With PBEsol+DMFT at 600 K with a fixed double counting, paramagnetic, we obtain for Mo2AlC MAX phase (space group P63/mmc) a gap in the paramagnetic DMFT spectral function of 0.0 eV, a mass enhancement m*/m from DFT+DMFT of 1.12, a γ per formula unit (DMFT) of 5.0 mJ/(mol K²), a largest instantaneous local magnetic moment along one axis from DMFT of 1.75 μ_B and a largest persistent on-site moment along one axis in the paramagnetic DMFT solution of 0.07 μ_B. Calculations on TlNiO3 (space group Pnma) (double counting: following, bands: r2scan, kelvin: 600) with r²SCAN+DMFT at 600 K, paramagnetic yield a gap in the paramagnetic DMFT spectral function of 0.0 eV, a largest persistent on-site moment along one axis in the paramagnetic DMFT solution of 0.60 μ_B and a largest instantaneous local magnetic moment along one axis from DMFT of 1.37 μ_B. Calculations on Co3Pt (space group Pm-3m) (double counting: fixed, bands: r2scan, kelvin: 600) with r²SCAN+DMFT at 600 K with a fixed double counting, paramagnetic yield a gap in the paramagnetic DMFT spectral function of 0.0 eV. Calculations on monoclinic Sn2Ni2V (space group P21/c) (double counting: fixed, bands: pbesol, kelvin: 600) with PBEsol+DMFT at 600 K with a fixed double counting, paramagnetic yield a gap in the paramagnetic DMFT spectral function of 0.0 eV, a largest persistent on-site moment along one axis in the paramagnetic DMFT solution of 2.04 μ_B and a largest instantaneous local magnetic moment along one axis from DMFT of 2.67 μ_B. Calculations on monoclinic RuCoFe2Sc2 (space group C2/m) (double counting: fixed, bands: r2scan, kelvin: 600) with r²SCAN+DMFT at 600 K with a fixed double counting, paramagnetic yield a gap in the paramagnetic DMFT spectral function of 0.0 eV, a largest persistent on-site moment along one axis in the paramagnetic DMFT solution of 1.10 μ_B and a largest instantaneous local magnetic moment along one axis from DMFT of 2.07 μ_B. With PBEsol+DMFT at 600 K with a fixed double counting, paramagnetic, we obtain for Co2Si (space group I4/mcm) (double counting: fixed, bands: pbesol, kelvin: 600) a gap in the paramagnetic DMFT spectral function of 0.0 eV, a mass enhancement m*/m from DFT+DMFT of 1.90, a γ per formula unit (DMFT) of 27.0 mJ/(mol K²), a largest persistent on-site moment along one axis in the paramagnetic DMFT solution of 0.39 μ_B and a largest instantaneous local magnetic moment along one axis from DMFT of 1.42 μ_B. In experiments on Co2Si (Pnma), the band gap is 0 eV (metallic, no gap). With PBEsol+DMFT at 600 K with a fixed double counting, paramagnetic, we obtain for Nb3Mn3GeSiB (space group P-6) (double counting: fixed, bands: pbesol, kelvin: 600) a gap in the paramagnetic DMFT spectral function of 0.0 eV, a mass enhancement m*/m from DFT+DMFT of 2.21, a γ per formula unit (DMFT) of 34.4 mJ/(mol K²), a largest persistent on-site moment along one axis in the paramagnetic DMFT solution of 1.02 μ_B and a largest instantaneous local magnetic moment along one axis from DMFT of 2.28 μ_B. With r²SCAN+DMFT at 600 K with a fixed double counting, paramagnetic, we obtain for hexagonal Ni5Sr (space group P6/mmm) (double counting: fixed, kelvin: 600) a gap in the paramagnetic DMFT spectral function of 0.0 eV and a largest persistent on-site moment along one axis in the paramagnetic DMFT solution of 0.20 μ_B. With r²SCAN+DMFT at 600 K with a fixed double counting, paramagnetic, we obtain for tetragonal Co2AcSi2 (space group I4/mmm) (double counting: fixed, bands: r2scan, kelvin: 600) a gap in the paramagnetic DMFT spectral function of 0.0 eV, a mass enhancement m*/m from DFT+DMFT of 1.38, a largest persistent on-site moment along one axis in the paramagnetic DMFT solution of 0.26 μ_B and a largest instantaneous local magnetic moment along one axis from DMFT of 1.34 μ_B. Calculations on Fe7GaAl4 (space group P-3m1) with PBEsol+DMFT at 600 K with a fixed double counting, paramagnetic yield a gap in the paramagnetic DMFT spectral function of 0.0 eV, a largest instantaneous local magnetic moment along one axis from DMFT of 2.22 μ_B and a largest persistent on-site moment along one axis in the paramagnetic DMFT solution of 1.57 μ_B. Calculations on tetragonal Ni2VMg2Li (space group I41/amd) (double counting: fixed, bands: pbesol, kelvin: 600) with PBEsol+DMFT at 600 K with a fixed double counting, paramagnetic yield a gap in the paramagnetic DMFT spectral function of 0.0 eV, a mass enhancement m*/m from DFT+DMFT of 1.47, a γ per formula unit (DMFT) of 16.8 mJ/(mol K²), a largest persistent on-site moment along one axis in the paramagnetic DMFT solution of 0.76 μ_B and a largest instantaneous local magnetic moment along one axis from DMFT of 2.13 μ_B. Calculations on HfTi3Fe2Pd3Sn4 (space group P42mc) (double counting: fixed, bands: r2scan, kelvin: 600) with r²SCAN+DMFT at 600 K with a fixed double counting, paramagnetic yield a gap in the paramagnetic DMFT spectral function of 0.0 eV and a largest persistent on-site moment along one axis in the paramagnetic DMFT solution of 0.76 μ_B. With r²SCAN+DMFT at 600 K with a fixed double counting, paramagnetic, we obtain for tetragonal CrMo2Si2 (space group P4/mbm) (double counting: fixed, bands: r2scan, kelvin: 600) a gap in the paramagnetic DMFT spectral function of 0.0 eV, a largest persistent on-site moment along one axis in the paramagnetic DMFT solution of 2.44 μ_B and a largest instantaneous local magnetic moment along one axis from DMFT of 3.00 μ_B. With r²SCAN+DMFT at 600 K with a fixed double counting, paramagnetic, we obtain for tetragonal Pd3Ni2 (space group I4/mmm) a gap in the paramagnetic DMFT spectral function of 0.0 eV, a largest instantaneous local magnetic moment along one axis from DMFT of 1.05 μ_B and a largest persistent on-site moment along one axis in the paramagnetic DMFT solution of 0.59 μ_B. Calculations on monoclinic IrOsTi3 (space group C2/m) with r²SCAN+DMFT at 600 K with a fixed double counting, paramagnetic yield a gap in the paramagnetic DMFT spectral function of 0.0 eV, a mass enhancement m*/m from DFT+DMFT of 1.29, a γ per formula unit (DMFT) of 12.4 mJ/(mol K²), a largest instantaneous local magnetic moment along one axis from DMFT of 1.71 μ_B and a largest persistent on-site moment along one axis in the paramagnetic DMFT solution of 0.55 μ_B. With PBEsol+DMFT at 600 K with a fixed double counting, paramagnetic, we obtain for trigonal Fe6Sc3YSi2 (space group P3m1) (double counting: fixed, bands: pbesol, kelvin: 600) a gap in the paramagnetic DMFT spectral function of 0.0 eV, a mass enhancement m*/m from DFT+DMFT of 2.81, a γ per formula unit (DMFT) of 248.8 mJ/(mol K²), a largest persistent on-site moment along one axis in the paramagnetic DMFT solution of 1.20 μ_B and a largest instantaneous local magnetic moment along one axis from DMFT of 2.09 μ_B. With r²SCAN+DMFT at 600 K with a fixed double counting, paramagnetic, we obtain for FeRhGa2 (space group Fm-3m) (double counting: fixed, bands: r2scan, kelvin: 600) a gap in the paramagnetic DMFT spectral function of 0.0 eV, a largest persistent on-site moment along one axis in the paramagnetic DMFT solution of 0.39 μ_B and a largest instantaneous local magnetic moment along one axis from DMFT of 1.76 μ_B. With r²SCAN+DMFT at 600 K with a fixed double counting, paramagnetic, we obtain for rhombohedral Pd11Ni2Sr5 (space group R-3m) (double counting: fixed, bands: r2scan, kelvin: 600) a gap in the paramagnetic DMFT spectral function of 0.0 eV. With PBEsol+DMFT at 600 K with a fixed double counting, paramagnetic, we obtain for cubic GaMn4V3 (space group Im-3m) (double counting: fixed, kelvin: 600) a gap in the paramagnetic DMFT spectral function of 0.0 eV, a mass enhancement m*/m from DFT+DMFT of 1.70, a γ per formula unit (DMFT) of 45.5 mJ/(mol K²), a largest persistent on-site moment along one axis in the paramagnetic DMFT solution of 0.60 μ_B and a largest instantaneous local magnetic moment along one axis from DMFT of 2.04 μ_B. With PBEsol+DMFT at 600 K with a fixed double counting, paramagnetic, we obtain for orthorhombic AlFe4La2Si3 (space group Amm2) (double counting: fixed, bands: pbesol, kelvin: 600) a gap in the paramagnetic DMFT spectral function of 0.0 eV, a mass enhancement m*/m from DFT+DMFT of 2.34, a γ per formula unit (DMFT) of 86.9 mJ/(mol K²), a largest persistent on-site moment along one axis in the paramagnetic DMFT solution of 1.15 μ_B and a largest instantaneous local magnetic moment along one axis from DMFT of 2.07 μ_B. Calculations on hexagonal Mn3Ti2Ge (space group P63/mmc) (double counting: fixed, bands: pbesol, kelvin: 600) with PBEsol+DMFT at 600 K with a fixed double counting, paramagnetic yield a gap in the paramagnetic DMFT spectral function of 0.0 eV, a mass enhancement m*/m from DFT+DMFT of 2.15, a γ per formula unit (DMFT) of 34.5 mJ/(mol K²), a largest persistent on-site moment along one axis in the paramagnetic DMFT solution of 1.07 μ_B and a largest instantaneous local magnetic moment along one axis from DMFT of 2.31 μ_B. Calculations on hexagonal V4SiC3 (space group P63/mmc) with r²SCAN+DMFT at 600 K with a fixed double counting, paramagnetic yield a gap in the paramagnetic DMFT spectral function of 0.0 eV, a mass enhancement m*/m from DFT+DMFT of 1.18, a γ per formula unit (DMFT) of 16.0 mJ/(mol K²), a largest instantaneous local magnetic moment along one axis from DMFT of 1.76 μ_B and a largest persistent on-site moment along one axis in the paramagnetic DMFT solution of 0.17 μ_B. Calculations on CoNi8 (space group I4/mmm) (double counting: fixed, bands: r2scan, kelvin: 600) with r²SCAN+DMFT at 600 K with a fixed double counting, paramagnetic yield a gap in the paramagnetic DMFT spectral function of 0.0 eV, a largest persistent on-site moment along one axis in the paramagnetic DMFT solution of 1.07 μ_B and a largest instantaneous local magnetic moment along one axis from DMFT of 1.66 μ_B. Calculations on cubic GaTiMn2 (space group Fm-3m) (double counting: fixed, bands: pbesol, kelvin: 600) with PBEsol+DMFT at 600 K with a fixed double counting, paramagnetic yield a gap in the paramagnetic DMFT spectral function of 0.0 eV, a mass enhancement m*/m from DFT+DMFT of 3.90, a γ per formula unit (DMFT) of 63.1 mJ/(mol K²), a DMFT local moment m_loc on long timescales of 1.99 μ_B and an equal-time local moment from DMFT of 2.72 μ_B.